DFT results

## L12 Cu3Al (space group Pm-3m), Sn in dilute solid solution
r2SCAN results
remark: it replaces Al; with a chemical potential of -0.61 eV for the replaced atom
solution enthalpy referenced to the pure solute element: 0.61 eV

## cubic Laves phase LaAl2 (space group Fd-3m), Mn in dilute solid solution
r2SCAN results
remark: it replaces Al; with a chemical potential of -0.69 eV for the replaced atom
solution enthalpy referenced to the pure solute element: -0.01 eV

## D022 TiAl3 (space group I4/mmm), dilute Cu solute
r2SCAN results
remark: it replaces Ti; with a chemical potential of -1.72 eV for the replaced atom
solution enthalpy referenced to the pure solute element: 0.34 eV

## orthorhombic FeB4, Cr in dilute solid solution
r2SCAN results
remark: it replaces Fe; with a chemical potential of -0.53 eV for the replaced atom
solution enthalpy referenced to the pure solute element: -1.46 eV

## L10 FePd (space group P4/mmm), dilute W solute
r2SCAN results
remark: it replaces Fe; with a chemical potential of -0.02 eV for the replaced atom
solution enthalpy referenced to the pure solute element: 0.85 eV

## Ti5Al2C3 MAX phase, Cu in dilute solid solution
r2SCAN results
remark: it replaces Al; with a chemical potential of -0.78 eV for the replaced atom
solution enthalpy referenced to the pure solute element: 0.73 eV

## rock-salt HfN (space group Fm-3m), dilute Al solute
r2SCAN results
remark: it replaces Hf; with a chemical potential of -1.16 eV for the replaced atom
solution enthalpy referenced to the pure solute element: 0.84 eV

## Ti2GeSi3 (space group Pmmn), Fe in dilute solid solution
r2SCAN results
remark: it replaces Si; with a chemical potential of -0.05 eV for the replaced atom
solution enthalpy referenced to the pure solute element: 0.34 eV

## ZrIn3 (space group I4/mmm), Si in dilute solid solution
r2SCAN results
remark: it replaces In; with a chemical potential of -0.13 eV for the replaced atom
solution enthalpy referenced to the pure solute element: -0.12 eV

## ZrFe4P2 (space group P42/mnm), dilute Cu solute
r2SCAN results
remark: it replaces Fe; with a chemical potential of -0.03 eV for the replaced atom
solution enthalpy referenced to the pure solute element: 0.39 eV

## NiBi3 (space group Pnma), Al in dilute solid solution
r²SCAN+rVV10 results
remark: it replaces Bi; with a chemical potential of 0.0 eV for the replaced atom
solution enthalpy referenced to the pure solute element: -0.14 eV

## Al (space group Fm-3m), Mn in dilute solid solution
r2SCAN results
remark: it replaces Al
solution enthalpy referenced to the pure solute element: -0.62 eV
solution energy at the solubility limit: 0.31 eV
solute relaxation volume: -4.0 Å³ per solute atom
impurity moment μ_imp: 3.4 μB

## ZrRh (space group Pnma), V in dilute solid solution
r2SCAN results
remark: it replaces Zr; with a chemical potential of -0.84 eV for the replaced atom
solution enthalpy referenced to the pure solute element: 0.72 eV

## LuNi4B (space group P6/mmm), Al in dilute solid solution
r2SCAN results
remark: it replaces Ni; with a chemical potential of -0.3 eV for the replaced atom
solution enthalpy referenced to the pure solute element: -1.36 eV

## delta-TaN (space group Fm-3m), W in dilute solid solution
r2SCAN results
remark: it replaces Ta; with a chemical potential of -0.6 eV for the replaced atom
solution enthalpy referenced to the pure solute element: 1.75 eV

## TiCoAs (space group Pnma), dilute Hf solute
r2SCAN results
remark: it replaces Ti; with a chemical potential of -1.88 eV for the replaced atom
solution enthalpy referenced to the pure solute element: -1.79 eV